ordered AlP0.375As0.625 in Pm, [001] axis strained uniaxially by -1.2%
functional: GGA-PBEsol
maximum distance from Al to its first-shell neighbors: 2.455 Å
⟨ε_⊥⟩: 0.276 %

Cu2InAlO4 in P2/m, [010] axis strained uniaxially by +1.5%
functional: GGA-PBEsol
maximum distance from Al to its first-shell neighbors: 1.994 Å
⟨ε_⊥⟩: -0.318 %

Pt3Ni3Al2 in Pmmm, +2.4% isotropic strain within the (001) plane
functional: GGA-PBE
maximum distance from Al to its first-shell neighbors: 2.764 Å
out-of-plane strain ε_⊥ for the (001) orientation: -2.849 %

GaAlAsBi in I212121, -1% biaxial strain in the (001) plane
functional: r²SCAN
maximum distance from Al to its first-shell neighbors: 2.717 Å
out-of-plane strain ε_⊥ for the (001) orientation: 0.946 %

Cu2Al3 in Immm, +0.8% uniaxial strain along [100]
functional: GGA-PBEsol
maximum distance from Al to its first-shell neighbors: 2.852 Å
⟨ε_⊥⟩: -0.323 %

In2Ga2AlSb5 in Imm2
functional: GGA-PBE
maximum distance from Al to its first-shell neighbors: 2.711 Å

ordered In0.5Al0.5Sb in Cm, -0.75% isotropic strain within the (010) plane
functional: GGA-PBEsol
maximum distance from Al to its first-shell neighbors: 2.692 Å
out-of-plane strain ε_⊥ for the (010) orientation: 0.554 %

eta2-AlCu in C2/m, +2% biaxial strain in the (001) plane
functional: r²SCAN
maximum distance from Al to its first-shell neighbors: 3.082 Å
out-of-plane strain ε_⊥ for the (001) orientation: -1.262 %

GaAl4Sb5 in Imm2, -1% uniaxial strain along [010]
functional: GGA-PBEsol
maximum distance from Al to its first-shell neighbors: 2.669 Å
⟨ε_⊥⟩: 0.257 %

ordered Ga0.125Al0.875As in C2/m, [100] axis strained uniaxially by -1.5%
functional: GGA-PBEsol
maximum distance from Al to its first-shell neighbors: 2.950 Å
⟨ε_⊥⟩: 0.403 %

InAlPSb in Pmm2, [100] axis strained uniaxially by +0.75%
functional: GGA-PBEsol
maximum distance from Al to its first-shell neighbors: 2.635 Å
⟨ε_⊥⟩: -0.207 %

ScAlO3 in C2/m, -1.5% isotropic strain within the (001) plane
functional: GGA-PBE
maximum distance from Al to its first-shell neighbors: 2.125 Å
out-of-plane strain ε_⊥ for the (001) orientation: 1.073 %

YAlO3 in Imma, +1% isotropic strain within the (001) plane
functional: GGA-PBEsol
maximum distance from Al to its first-shell neighbors: 1.932 Å
out-of-plane strain ε_⊥ for the (001) orientation: -0.560 %

NiCu3Al4 in Pmmm, +1.2% uniaxial strain along [100]
functional: GGA-PBEsol
maximum distance from Al to its first-shell neighbors: 2.983 Å
⟨ε_⊥⟩: -0.473 %

Ga2Al3P3As2 in Cm, -1.5% biaxial strain in the (100) plane
functional: GGA-PBE
maximum distance from Al to its first-shell neighbors: 2.459 Å
out-of-plane strain ε_⊥ for the (100) orientation: 0.948 %

Cu2Al2Se3Te in C2, [100] axis strained uniaxially by +0.8%
functional: GGA-PBE
maximum distance from Al to its first-shell neighbors: 2.626 Å
⟨ε_⊥⟩: -0.267 %

La2AlInGeSi in Imm2, -0.75% uniaxial strain along [100]
functional: GGA-PBEsol
maximum distance from Al to its first-shell neighbors: 2.441 Å
⟨ε_⊥⟩: 0.239 %

AlIn3Sb2Bi2 in Fmm2, [010] axis strained uniaxially by +2%
functional: GGA-PBE
maximum distance from Al to its first-shell neighbors: 2.949 Å
⟨ε_⊥⟩: -0.899 %

InGaAl2N4 in Cm, -1% isotropic strain within the (001) plane
functional: GGA-PBEsol
maximum distance from Al to its first-shell neighbors: 1.978 Å
out-of-plane strain ε_⊥ for the (001) orientation: 0.801 %

Y2Ni8GaAl in Cmmm, -0.5% isotropic strain within the (010) plane
functional: GGA-PBEsol
maximum distance from Al to its first-shell neighbors: 2.429 Å
out-of-plane strain ε_⊥ for the (010) orientation: 0.402 %

ordered In0.5Al0.5N in Cm, +0.8% isotropic strain within the (001) plane
functional: GGA-PBEsol
maximum distance from Al to its first-shell neighbors: 2.000 Å
out-of-plane strain ε_⊥ for the (001) orientation: -0.678 %

ordered In0.25Al0.75N in Pm, +1.5% isotropic strain within the (001) plane
functional: GGA-PBE
maximum distance from Al to its first-shell neighbors: 1.983 Å
out-of-plane strain ε_⊥ for the (001) orientation: -0.968 %